Calculated properties

GFN1-xTB (tight binding) predicts that a neutral S vacancy (next to 3 Mo) in TiMoS4 (space group P-6m2) (24-atom cell) (remark: doubtful: it relaxed to a cell whose proportions differ from the given one's by over 8%) has an average DOS within approximately ±0.4 eV of the Fermi level of 0.512 states/eV per atom.
DFT (PBEsol) predicts that Pd replacing Ru in B2Ru (space group Pmmn) (on 1 of 16 sublattice sites) has an average DOS within approximately ±0.4 eV of the Fermi level of 0.287 states/eV per atom.